Computed values

mBEEF gives CoPt2AgAl4 (Pmmm) a net magnetization of 0.13 μ_B/atom. PBEsol predicts that GaBAs2 (R3m) (on the lattice of InBAs2) has a calculated E_gap of 0.00 eV. LDA predicts that Cd3SnSSe3 (Cm) has a calculated E_gap of 0.00 eV. MACE-MPA-0+D3(BJ) (machine-learned potential) gives La3AsOS2 (C2/m) a volume of 24.4 A^3/atom. optB88-vdW gives Fe3As (Pm-3m) a Debye characteristic temperature from elastic data of 329.1 K. PBEsol predicts that L21 ZrCo2Al has a Debye characteristic temperature from elastic data of 479.0 K. rVV10 predicts that C7H4Br2Se (P21/m) has a calculated E_gap of 0.83 eV. AM05 predicts that MgMoN2 (P63/mmc) (+1.5% shear strain between [11-20] and [0001]) has a strain energy per atom of 1.194 meV atom⁻¹ and a stress in shear of 2.658 GPa. r2SCAN predicts that PrAgAl3 (I4mm) (remark: doubtful: the cell isn't fully relaxed) has a volume of 20.5 A^3/atom. AM05 gives Rb2PtC6N6 (P-31m) a directionally averaged hole effective mass (harmonic mean) of 5.069 m_e. r2SCAN predicts that Mg2V2O7 (P-1) (+3% biaxial strain in the (001) plane) (remark: doubtful) has a directionally averaged hole effective mass (harmonic mean) of 2.442 m_e. HSE06 predicts that ScBiTe (P4/nmm) (remark: without LO-TO splitting) has a maximum zone-center phonon frequency (no LO-TO splitting) of 201 cm-1. MS-B86bl gives Y3AuZn2Al3 (P-62m) a formation energy of -0.64 eV atom⁻¹. r2SCAN+rVV10 gives WCo3CuAl3 (P4mm) a net magnetization of 0.56 μ_B/atom. vdW-DF2 predicts that Ti3Cr2C2N3 (I4mm) (at 8 GPa) has a net magnetization of 0.44 μ_B/atom. r2SCAN gives Zr6Sn3N2 (C2/m) a density ρ of 7.263 g/cm^3, an avg. NN distance r_NN of 2.472 Å, an a-axis length of 5.791 Å, a lattice parameter b of 10.06 Å, a lattice parameter c of 7.548 Å and a ∠(a, c) of the conventional cell of 104.4 °. PET-OMat-S (machine-learned potential) gives Ga3AlN2P2 (Pm) a G_VRH of 64.97 GPa, a Young's modulus (Voigt–Reuss–Hill average) of 161.0 GPa, a Poisson's ratio from the Hill-averaged bulk and shear moduli of 0.239, a Vickers hardness (empirical model) of 9.810 GPa, a speed of sound (longitudinal, polycrystalline) of 6.630 km/s and a polycrystalline transverse sound velocity of 3.882 km/s. HSE06 predicts that NaLi2YP2 (P-3m1) has a CBM effective mass of 0.44 m_e. SevenNet-l3i5 (machine-learned potential) gives MgCd3S4 (R-3m) a volume of 20.2 A^3/atom. HSE06 gives CsCuBr2 (P4/nmm) a calculated E_gap of 2.76 eV. LC-ωPBE predicts that C5H6N2O4 (P-1) (at 3 GPa) has a calculated E_g^dir of 10.62 eV. r2SCAN gives Cu4Zn2SiGeS8 (C2) (+3% uniaxial strain along [010]) a CBM effective mass of 0.25 m_e. PET-OMat-S (machine-learned potential) predicts that Ca5Ga4Pb (P4/mmm) (remark: doubtful: it relaxed to a cell whose proportions differ from the given one's by over 8%) has a formation energy of -0.44 eV atom⁻¹. r2SCAN predicts that cubic double perovskite ScPb2TaO6 (at 6 GPa) has a volume of 13.1 A^3/atom. r2SCAN+rVV10 gives FePd2Ag (P4/mmm) (remark: doubtful: it relaxed to a cell whose proportions differ from the given one's by over 8%) a D(E) averaged from about 0.2 eV below to about 0.2 eV above E_F of 0.411 states/eV per atom, a ⟨v_F⟩ of 5.549 10⁵ m/s, a spin polarisation near the Fermi level of -46.36 % and a largest on-site spin moment of 3.400 μ_B. HSE06 predicts that Ba2MnO3 (P-3m1) (at 4 GPa) (remark: doubtful: two programs disagree under PBEsol) has a calculated E_gap of 2.51 eV. LDA predicts that VSn4S6Se4 (P3m1) has a D(E) averaged from about 0.4 eV below to about 0.4 eV above E_F of 0.279 states/eV per atom, a spin polarisation near the Fermi level of 61.07 % and a largest on-site spin moment of 1.500 μ_B. PBEsol gives Ga6AlAs6Sb (R3m) (-1.5% biaxial strain in the (11-20) plane) a strain energy per atom of 4.857 meV atom⁻¹ and a mean in-plane stress σ_∥ (positive = tensile) of -2.154 GPa. r2SCAN gives SrSn2Sb2 (R-3m) an a-axis length of 4.502 Å, a lattice parameter c of 28.03 Å, a density ρ of 5.757 g/cm^3 and an avg. NN distance r_NN of 3.054 Å. MVS predicts that Mg5HgSTe5 (Pmm2) (on the lattice of Cd5HgSTe5) has a directionally averaged hole effective mass (harmonic mean) of 0.650 m_e. rev-vdW-DF2 predicts that In3Se2S (P3m1) (at 3 GPa) has a calculated E_gap of 0.42 eV. HSE06 gives CaReF6 (R-3) (-2.4% uniaxial strain along [0001]) a k (589 nm) of 0.000.